Calculated properties

r2SCAN+U shifted to the HSE06 gap run on Fe5Ti3O12 (P1) finished: calculated excess of the optical onset over the energy gap = 0.09 eV, energy at which direct absorption first reaches 10 per micrometre = 1.90 eV, α at 589 nm (direct transitions only) = 2.4 per μm, ideal PCE at 0.5 μm absorber thickness (direct transitions only) = 25.4 %
r2SCAN+rVV10 shifted to the HSE06 gap run on triclinic CuC5N2H5I (#2) finished: calculated excess of the optical onset over the energy gap = 0.09 eV, energy at which direct absorption first reaches 10 per micrometre = 2.07 eV, ideal PCE at 0.5 μm absorber thickness (direct transitions only) = 27.4 %
r2SCAN shifted to the HSE06 gap run on Li3RaP2 (C2/m) finished: calculated excess of the optical onset over the energy gap = 0.62 eV, energy at which direct absorption first reaches 10 per micrometre = 2.64 eV, α at 589 nm (direct transitions only) = 6.1 per μm, ideal PCE at 0.5 μm absorber thickness (direct transitions only) = 17.6 %
r2SCAN shifted to the HSE06 gap run on rhombohedral NaCa3OsO6 (#167) finished: calculated excess of the optical onset over the energy gap = 0.02 eV, energy at which direct absorption first reaches 10 per micrometre = 2.91 eV, α at 589 nm (direct transitions only) = 0.00 per μm, ideal PCE at 0.5 μm absorber thickness (direct transitions only) = 6.8 %
r2SCAN shifted to the HSE06 gap+SOC run on WMo2Te6 (P-6m2) finished: calculated excess of the optical onset over the energy gap = 0.23 eV, energy at which direct absorption first reaches 10 per micrometre = 1.67 eV, α at 589 nm (direct transitions only) = 30 per μm, ideal PCE at 0.5 μm absorber thickness (direct transitions only) = 25.5 %
r2SCAN+U shifted to the HSE06 gap run on rhombohedral Ni5Cr(PO4)6 (#146) finished: calculated excess of the optical onset over the energy gap = 0.01 eV, energy at which direct absorption first reaches 10 per micrometre = 0.72 eV, α at 589 nm (direct transitions only) = 18 per μm, ideal PCE at 0.5 μm absorber thickness (direct transitions only) = 20.2 %
r2SCAN shifted to the HSE06 gap+SOC run on orthorhombic Bi2O2S (#58) finished: calculated excess of the optical onset over the energy gap = 0.82 eV, energy at which direct absorption first reaches 10 per micrometre = 2.48 eV, α at 589 nm (direct transitions only) = 1.0 per μm, ideal PCE at 0.5 μm absorber thickness (direct transitions only) = 13.6 %
r2SCAN+rVV10 shifted to the HSE06 gap run on monoclinic CaGe3S4 (#6) finished: calculated excess of the optical onset over the energy gap = 0.03 eV, energy at which direct absorption first reaches 10 per micrometre = 2.04 eV, α at 589 nm (direct transitions only) = 10 per μm, ideal PCE at 0.5 μm absorber thickness (direct transitions only) = 31.2 %
r2SCAN+rVV10 shifted to the HSE06 gap run on monoclinic Cs2Pb2Te2Se (#12) finished: calculated excess of the optical onset over the energy gap = 0.51 eV, energy at which direct absorption first reaches 10 per micrometre = 2.04 eV, α at 589 nm (direct transitions only) = 11 per μm, ideal PCE at 0.5 μm absorber thickness (direct transitions only) = 18.1 %
r2SCAN+rVV10 shifted to the HSE06 gap run on rhombohedral RbAc2US6 (#146) finished: calculated excess of the optical onset over the energy gap = 0.43 eV, energy at which direct absorption first reaches 10 per micrometre = 3.44 eV, α at 589 nm (direct transitions only) = 0.00 per μm, ideal PCE at 0.5 μm absorber thickness (direct transitions only) = 4.3 %
r2SCAN shifted to the HSE06 gap run on rhombohedral TlTc(SO4)2 (#148) finished: calculated excess of the optical onset over the energy gap = 0.08 eV, energy at which direct absorption first reaches 10 per micrometre = 4.61 eV, α at 589 nm (direct transitions only) = 0.00 per μm, ideal PCE at 0.5 μm absorber thickness (direct transitions only) = 8.1 %
r2SCAN shifted to the HSE06 gap run on Zn4AsNI2 (I-4) finished: calculated excess of the optical onset over the energy gap = 0.05 eV, energy at which direct absorption first reaches 10 per micrometre = 3.48 eV, α at 589 nm (direct transitions only) = 0.00 per μm, ideal PCE at 0.5 μm absorber thickness (direct transitions only) = 16.5 %
r2SCAN+rVV10 shifted to the HSE06 gap run on orthorhombic Au2SiS3 (#36) finished: calculated excess of the optical onset over the energy gap = 0.51 eV, energy at which direct absorption first reaches 10 per micrometre = 3.19 eV, α at 589 nm (direct transitions only) = 0.00 per μm, ideal PCE at 0.5 μm absorber thickness (direct transitions only) = 10.6 %
r2SCAN shifted to the HSE06 gap run on orthorhombic CdPH (#40) finished: calculated excess of the optical onset over the energy gap = 0.69 eV, energy at which direct absorption first reaches 10 per micrometre = 2.33 eV, α at 589 nm (direct transitions only) = 6.4 per μm, ideal PCE at 0.5 μm absorber thickness (direct transitions only) = 13.0 %
r2SCAN shifted to the HSE06 gap run on Ba2IrF8 (C2/m) finished: calculated excess of the optical onset over the energy gap = 1.11 eV, energy at which direct absorption first reaches 10 per micrometre = 5.62 eV, α at 589 nm (direct transitions only) = 0.00 per μm, ideal PCE at 0.5 μm absorber thickness (direct transitions only) = 1.7 %
r2SCAN+rVV10 shifted to the HSE06 gap run on SrCaTe4 (P4/nbm) finished: calculated excess of the optical onset over the energy gap = 1.18 eV, energy at which direct absorption first reaches 10 per micrometre = 2.14 eV, α at 589 nm (direct transitions only) = 8.6 per μm, ideal PCE at 0.5 μm absorber thickness (direct transitions only) = 6.7 %
r2SCAN shifted to the HSE06 gap run on Ag8TeSe6 (Pmn21) finished: calculated excess of the optical onset over the energy gap = 0.76 eV, energy at which direct absorption first reaches 10 per micrometre = 1.23 eV, α at 589 nm (direct transitions only) = 23 per μm, ideal PCE at 0.5 μm absorber thickness (direct transitions only) = 3.0 %
r2SCAN shifted to the HSE06 gap run on orthorhombic YMoN3 (#26) finished: calculated excess of the optical onset over the energy gap = 0.86 eV, energy at which direct absorption first reaches 10 per micrometre = 3.10 eV, α at 589 nm (direct transitions only) = 0.00 per μm, ideal PCE at 0.5 μm absorber thickness (direct transitions only) = 5.6 %
r2SCAN+rVV10 shifted to the HSE06 gap run on trigonal InSeI (#156) finished: calculated excess of the optical onset over the energy gap = 0.41 eV, energy at which direct absorption first reaches 10 per micrometre = 2.84 eV, α at 589 nm (direct transitions only) = 0.00 per μm, ideal PCE at 0.5 μm absorber thickness (direct transitions only) = 9.9 %
r2SCAN shifted to the HSE06 gap+SOC run on trigonal MgScNpO6 (#163) finished: calculated excess of the optical onset over the energy gap = 0.01 eV, energy at which direct absorption first reaches 10 per micrometre = 3.94 eV, α at 589 nm (direct transitions only) = 0.00 per μm, ideal PCE at 0.5 μm absorber thickness (direct transitions only) = 9.7 %
r2SCAN+rVV10 shifted to the HSE06 gap run on BaBiSe2F (P4/nmm) finished: calculated excess of the optical onset over the energy gap = 0.00 eV, energy at which direct absorption first reaches 10 per micrometre = 1.43 eV, α at 589 nm (direct transitions only) = 51 per μm, ideal PCE at 0.5 μm absorber thickness (direct transitions only) = 31.7 %
r2SCAN+rVV10 shifted to the HSE06 gap run on triclinic AgB12H12 (#2) finished: calculated excess of the optical onset over the energy gap = 0.12 eV, energy at which direct absorption first reaches 10 per micrometre = 1.07 eV, α at 589 nm (direct transitions only) = 31 per μm, ideal PCE at 0.5 μm absorber thickness (direct transitions only) = 23.9 %
r2SCAN shifted to the HSE06 gap run on RaNi2S4 (P21/m) finished: calculated excess of the optical onset over the energy gap = 0.17 eV, energy at which direct absorption first reaches 10 per micrometre = 2.30 eV, α at 589 nm (direct transitions only) = 0.00 per μm, ideal PCE at 0.5 μm absorber thickness (direct transitions only) = 17.2 %
r2SCAN+rVV10 shifted to the HSE06 gap run on Cs2La2CeSe6 (C2/m) finished: calculated excess of the optical onset over the energy gap = 0.19 eV, energy at which direct absorption first reaches 10 per micrometre = 2.60 eV, α at 589 nm (direct transitions only) = 0.00 per μm, ideal PCE at 0.5 μm absorber thickness (direct transitions only) = 14.8 %